First-principles data

compound  space group  case  method  remark  result
ordered PdGe0.5Si0.5  #26  -  MACE-MPA-0 (machine-learned potential)  -  volume 15.5 Å³/atom
ScInSTe2  -  nanosheet, 2L, θ = 180°, S atop In  HSEsol  doubtful  ionization energy 4.95 eV
SiSe2  #122  -  revPBE  -  mean electron mass 0.53 m_e
Fe2PtNi  #123  2:2 superlattice  RPBE  doubtful: it includes the strain energy of another functional's geometry  energy of formation -0.13 eV/atom
Y2AgRbF8  #11  2:2 superlattice  HSE06@PBE  -  theoretical band gap 4.89 eV
GaS  -  nanosheet  MS2  -  theoretical smallest direct gap 3.227 eV
ordered CoCuAl0.5Ga0.5As  #6  1:1 superlattice  PBE  -  theoretical band gap 0.00 eV
PtSe2  -  nanosheet, parallel-stacked bilayer, Se on top of Pt  HSE06@PBE  -  theoretical smallest direct gap 1.696 eV
Ni2PtPdCo2  #156  1:1 superlattice  SCAN  -  net moment 0.97 μB/atom
PbSnGeSi  #25  3:3 superlattice  PBEsol  -  energy of formation 0.22 eV/atom
GeBi2SeTe3  -  sheet, two layers, parallel, Se over Bi  r2SCAN+rVV10  doubtful  work function 4.10 eV
SnGe3S2TeSe  Pm  1 + 1 superlattice  rev-vdW-DF2  -  density 5.120 g/cm³; mean distance to the nearest neighbour 2.531 Å; lattice constant a 4.406 Å; lattice constant b 3.962 Å; lattice constant c 11.28 Å; β of the conventional cell 90.06 °